First-principles data

r2SCAN with HSE06 band edges predicts that a La3Se4 contact to c-BN (110) (remark: this method failed its lab check) has a φBn of 1.90 eV and a φBp of 3.88 eV. r2SCAN with HSE06 band edges gives RuB2 on Ga2AsSb(001) (remark: this method failed its lab check) a φBn of 0.11 eV and a φBp of 0.30 eV. r2SCAN with HSE06 band edges predicts that a Sc5Si3 contact to Si (111), with La segregated at the interface (remark: this method failed its lab check) has a φBn of 0.71 eV and a φBp of 0.41 eV. r2SCAN with HSE06 band edges predicts that TiAl on CdS(10-10) (remark: this method failed a lab check: a barrier's change between two contacts on one III–V crystal; this method failed a lab check: a barrier's change between two nitrides or other such compounds on Si or Ge) has a φBn of 0.05 eV and a φBp of 2.11 eV. r2SCAN+rVV10 with HSE06 band edges gives a hexagonal TaB2 (0001) contact on tetragonal Si3Ge (112) [diamond structure (110)] (remark: this method failed a lab check: a barrier's change between two metals on one substrate) a φBn of 0.30 eV and a φBp of 0.52 eV. r2SCAN with HSE06 band edges predicts that a HfMo2 contact to Si (001) (remark: this method failed its lab check) has a φBn of 0.24 eV and a φBp of 0.88 eV. r2SCAN+rVV10 with HSE06 band edges gives monolayer GaS on Bi(0001) (remark: this method failed a lab check: a barrier's change between two contacts, against spectra) a φBn of 0.422 eV and a φBp of 2.852 eV. r2SCAN+rVV10 with HSE06 band edges predicts that a cubic LaSn3 (110) contact on cubic SiGe (110) (remark: this method failed a lab check: a barrier's change between two metals on one substrate) has a φBn of 0.82 eV and a φBp of 0.18 eV. DFT-r2SCAN gives interfacial Sc_Ni in NiSi(101)/Si(111) (1.95×10¹⁴ per cm²) (remark: another sort of site lies lower; a lone dopant may differ; an idealized interface; this method failed its lab check) a Schottky barrier height for electrons, φBn of 0.26 eV and a p-type SBH of 0.52 eV. r2SCAN with HSE06 band edges predicts that MgEr on BAs(001) (remark: this method failed its lab check; 4f levels left out) has a φBn of 1.17 eV and a φBp of 0.59 eV. DFT-HSE06 predicts that the interface between PdGe(001) and Ge(111) (remark: an idealized interface; the same calculation in r2SCAN failed its lab check) has a Schottky barrier height for electrons, φBn of 0.46 eV and a p-type SBH of 0.29 eV. r2SCAN+rVV10 with HSE06 band edges predicts that the VTe2/ML WSe2 contact (remark: this method failed a lab check: a barrier's change between two contacts, against spectra) has a φBn of 1.314 eV and a φBp of 0.436 eV. r2SCAN with HSE06 band edges gives a Pt contact to 6H-SiC (0001) (remark: this method failed its lab check) a φBn of 1.67 eV and a φBp of 1.24 eV. As measured, Pt on SiC (6H) has a Schottky barrier for electrons of 1.31 eV (I-V). r2SCAN with HSE06 band edges gives a ZrSi2 contact to Si (001), with Be segregated at the interface (remark: this method failed its lab check) a φBn of 0.25 eV and a φBp of 0.87 eV. r2SCAN+rVV10 with HSE06 band edges predicts that a hexagonal Nd (0001) contact on cubic BaS (100) (remark: this method failed a lab check: a barrier's change between two metals on one substrate; 4f levels left out) has a φBn of 0.26 eV and a φBp of 2.81 eV. r2SCAN with HSE06 band edges predicts that MoPt2Si3 on InP(110) (remark: this method failed its lab check) has a φBn of 0.38 eV and a φBp of 0.96 eV. r2SCAN with HSE06 band edges gives a TiSi contact to Si (001), with Li segregated at the interface (remark: this method failed its lab check) a φBn of 0.34 eV and a φBp of 0.78 eV. r2SCAN+rVV10 with HSE06 band edges gives P4/mmm NbRu(101) on P4/nmm LaSF(001) (remark: this method failed a lab check: a barrier's change between two metals on one substrate) a φBn of -0.25 eV and a φBp of 2.61 eV. r2SCAN with HSE06 band edges predicts that a RhAs contact to AlGaN2 (000-1) (remark: this method failed its lab check) has a φBn of 1.82 eV and a φBp of 2.36 eV. r2SCAN with HSE06 band edges predicts that a Pb contact to 4H-SiC (000-1) (remark: this method failed its lab check) has a φBn of 2.77 eV and a φBp of 0.37 eV. r2SCAN+rVV10 with HSE06 band edges predicts that Pm-3m Cu3Au(111) on P-3m1 PtS2(0001) (remark: this method failed a lab check: a barrier's change between two metals on one substrate) has a φBn of 0.53 eV and a φBp of 0.67 eV. r2SCAN+rVV10 with HSE06 band edges gives the interface between Pd (001) and ScN (001) a φBn of 0.24 eV. r2SCAN+rVV10 with HSE06 band edges gives an α-Ga (111) contact on hexagonal CaTa4O11 (10-12) (remark: this method failed a lab check: a barrier's change between two metals on one substrate) a φBn of 0.98 eV and a φBp of 3.97 eV. r2SCAN with HSE06 band edges gives a Ta2Si contact to Si (111), with Pt segregated at the interface (remark: this method failed its lab check) a φBn of 0.64 eV and a φBp of 0.48 eV. DFT-r2SCAN predicts that the interface between Ti5Si3(10-11) and Si(001) (remark: an idealized interface; this method failed its lab check) has a Schottky barrier height for electrons, φBn of 0.11 eV and a p-type SBH of 0.67 eV. r2SCAN+rVV10 with HSE06 band edges predicts that a cubic V3Sb (100) contact on orthorhombic Cs2S3 (010) (remark: this method failed a lab check: a barrier's change between two metals on one substrate) has a φBn of 1.38 eV and a φBp of 1.03 eV. r2SCAN+rVV10 with HSE06 band edges predicts that the interface between Tl (0001) and Cu2O (111) has a φBn of 0.84 eV. r2SCAN with HSE06 band edges gives a ScSe contact to 3C-SiC (110) (remark: this method failed its lab check) a φBn of 0.46 eV and a φBp of 1.76 eV. r2SCAN+rVV10 with HSE06 band edges predicts that a fcc Au (100) contact on tetragonal Ba2CaWO6 (001) (remark: this method failed a lab check: a barrier's change between two metals on one substrate) has a φBn of 1.52 eV and a φBp of 2.73 eV. r2SCAN with HSE06 band edges gives a TaN contact to AlGaN2 (000-1) (remark: this method failed its lab check) a φBn of 1.85 eV and a φBp of 2.33 eV. r2SCAN with HSE06 band edges predicts that a Pt contact to H-terminated diamond (111) (remark: this method failed its lab check) has a φBn of 4.74 eV and a φBp of 0.56 eV. r2SCAN with hybrid band edges gives amorphous Si0.9Zr0.1O2 on GaN (remark: a learned potential made the glass; this method failed a lab check: barrier for electrons) a CBO (Si0.9Zr0.1O2 − GaN) of 4.17 eV.